First-principles data

When carbon at the oxygen position in alpha-Al2O3 in R-3c (μ_tot(q = +6) = 0 μB, μ_tot(q = +5) = 1 μB, q = +5 in a metastable atomic configuration) is calculated with HISS (remark: it has rearranged away from the named sites; one charge is never the lowest (negative U); the same atoms are lower as another defect; an unsure charge correction; such values missed their lab check), the relaxation energy in charge state +6, from the equilibrium geometry of charge state +5 is 1.90 eV, the Huang–Rhys factor in charge state +6, starting from the geometry of charge state +5 is 42, the 1D effective phonon energy ħΩ, charge +6, +6/+5 CCD is 39 meV, the relaxation energy in charge state +5, from the equilibrium geometry of charge state +6 is 2.03 eV, the Huang–Rhys factor in charge state +5, starting from the geometry of charge state +6 is 42 and the 1D effective phonon energy ħΩ, charge +5, +6/+5 CCD is 43 meV.
We ran HSE06 on sulfur at the oxygen position next to a vacancy on the gallium sublattice in beta-Ga2O3 (CN(Ga site) = 4 O at 1.84 Å on average, CN(O site) = 3 Ga at 1.87 Å on average, total moment 0 μ_B in the +3 charge state and 1 μ_B in the +2 charge state) (remark: it has rearranged away from the named sites; the same atoms are lower as another defect; one charge is never the lowest (negative U); such values missed their lab check) and found that its relaxation energy in charge state +3, from the equilibrium geometry of charge state +2 is 1.63 eV.
When substitutional boron next to manganese at an interstitial site in diamond cubic Si in Fd-3m (spin magnetic moments of 5 and 4 μB in charge states +1 and 0, respectively) is calculated with HSE06 (remark: such values missed their lab check), the relaxation energy in charge state +1, from the equilibrium geometry of charge state 0 is 0.08 eV, the Huang–Rhys factor in charge state +1, starting from the geometry of charge state 0 is 2.9, the 1D effective phonon energy ħΩ, charge +1, +1/0 CCD is 29 meV, the relaxation energy in charge state 0, from the equilibrium geometry of charge state +1 is 0.08 eV, the Huang–Rhys factor in charge state 0, starting from the geometry of charge state +1 is 2.7 and the 1D effective phonon energy ħΩ, charge 0, +1/0 CCD is 28 meV.
We ran HSE06 on interstitial oxygen in ferroelectric orthorhombic HfO2 (μ_tot(q = +2) = 0 μB, μ_tot(q = +1) = 1 μB, q = +2 in a metastable atomic configuration) (remark: one charge is never the lowest (negative U); from an extrapolated curve; such values missed their lab check) and found that its relaxation energy in charge state +2, from the equilibrium geometry of charge state +1 is 1.52 eV.
When a vacancy of Si next to interstitial H in α-quartz SiO2 in P3221 (net spin 1 μB at charge 0 and 0 μB at charge -1, in a metastable form at charge -1) is calculated with HSE06 (remark: such values missed their lab check), the relaxation energy in charge state 0, from the equilibrium geometry of charge state -1 is 2.18 eV, the Huang–Rhys factor in charge state 0, starting from the geometry of charge state -1 is 54, the 1D effective phonon energy ħΩ, charge 0, 0/-1 CCD is 36 meV, the relaxation energy in charge state -1, from the equilibrium geometry of charge state 0 is 2.21 eV, the Huang–Rhys factor in charge state -1, starting from the geometry of charge state 0 is 33 and the 1D effective phonon energy ħΩ, charge -1, 0/-1 CCD is 62 meV.
We ran DD-r²SCAN on Ta on Hf's site next to interstitial H in HfZrO4 in Pc (net spin 1 μB at charge -1 and 0 μB at charge -2, in a metastable form at charge -2) (remark: a lower electronic state was found; such values missed their lab check) and found that its relaxation energy in charge state -1, from the equilibrium geometry of charge state -2 is 1.32 eV, its Huang–Rhys factor in charge state -1, starting from the geometry of charge state -2 is 57, its 1D effective phonon energy ħΩ, charge -1, -1/-2 CCD is 19 meV, its relaxation energy in charge state -2, from the equilibrium geometry of charge state -1 is 1.13 eV, its Huang–Rhys factor in charge state -2, starting from the geometry of charge state -1 is 41 and its 1D effective phonon energy ħΩ, charge -2, -1/-2 CCD is 22 meV.
We ran DD-r²SCAN on titanium at the silicon position next to hydrogen at an interstitial site in 4H-SiC in P63mc (Si k-site, spin moment 1 μB at q = 0, 0 μB at q = -1, not the ground-state structure at q = 0 but a metastable one) (remark: one charge is never the lowest (negative U); such values missed their lab check) and found that its relaxation energy in charge state 0, from the equilibrium geometry of charge state -1 is 0.37 eV, its Huang–Rhys factor in charge state 0, starting from the geometry of charge state -1 is 7.0, its 1D effective phonon energy ħΩ, charge 0, 0/-1 CCD is 46 meV, its relaxation energy in charge state -1, from the equilibrium geometry of charge state 0 is 0.51 eV, its Huang–Rhys factor in charge state -1, starting from the geometry of charge state 0 is 8.6 and its 1D effective phonon energy ħΩ, charge -1, 0/-1 CCD is 54 meV.